Computed values

wet-etch step in which aqueous F⁻ with NH₄⁺ cleaves the Si-Si bond of SiH₂F-SiH₃ (cluster model of Si), 3 further explicit waters, etchant at 1 mol/L, its parts already together, an alternative to the lowest path found, associative path by ωB97M-V/C-PCM//B3LYP-D4 (remark: this method missed its lab check; rough, as a constrained structure stands in for a saddle) => Gibbs free energy barrier at 25 °C (largest rise from the reactants or any preceding minimum) 60.4 kJ mol⁻¹
a-In-Ga-O (cation ratio In:Ga = 1:2), O atom (neighbours Ga at 1.84 Å (which has 5 O), Ga at 1.85 Å (4 O), In at 2.15 Å (6 O)), defect-free, quenched sample 7, 1 eV broadening, energy scale calibrated to ZnO's measured peak by r2SCAN with half a core hole (remark: not checked against measurements; a learned potential made the glass) => oxygen K-edge photoabsorption cross section at peak 1 of 3 1.11 Mb, σ_peak (O K-edge, 2nd of 3 peaks) 0.99 Mb, σ_abs at the 3rd of 3 O K-edge peaks 0.78 Mb